Calculations on a sheet of Mn2Ga2Se5 (two layers, parallel, Se over a deeper Se) with r2SCAN+rVV10 yield a work function of 4.07 eV.

With HSE06 hybrid DFT, we obtain for a 2D form of ordered Sn$_{0.5}$Ge$_{0.5}$Te (two layers, turned 180°, Sn over Ge) (remark: doubtful) a work function of 4.93 eV.

Calculations on a sheet of CoSe (two layers, turned 180°, Se over Se) with optB86b-vdW yield a work function of 4.53 eV.

With rVV10, we obtain for a 2D form of GaNi$_3$Te$_2$ (two layers, parallel, Te over Te) a work function of 4.44 eV.

With DFT-LDA, we obtain for a 2D form of BiHfTe (two layers, parallel, Te over Te) (remark: doubtful) a work function of 4.88 eV.

Calculations on a 2D form of Mn$_2$SSe$_2$ (two layers, parallel, Se over S) with DFT-LDA yield a work function of 5.29 eV.

With HSEsol, we obtain for a 2D form of ferrous chloride (two layers, parallel, Cl over Cl) (remark: doubtful: this k-mesh is coarse for a metal) a work function of 5.54 eV.

With MS-B86bl, we obtain for a sheet of Ni3GeTe2 (two layers, parallel, Te over Ge) a work function of 4.15 eV.

With HSE06+D3(BJ), we obtain for a 2D form of nickel(II) telluride (two layers, parallel, Te over Ni) a work function of 4.95 eV.

Calculations on a sheet of NbSeTe (two layers, turned 180°, Se over Nb) with rev-vdW-DF2 (remark: doubtful) yield a work function of 5.26 eV.

With r2SCAN+rVV10, we obtain for a sheet of GeSb2Se4 (two layers, parallel, Se over a deeper Se) (remark: doubtful: the k-mesh, or the interpolation on it, may be too coarse) a work function of 5.68 eV.

With r2SCAN+D3(BJ), we obtain for a 2D form of Co$_2$AsTe$_2$ (two layers, turned 180°, Te over Co) a work function of 4.73 eV.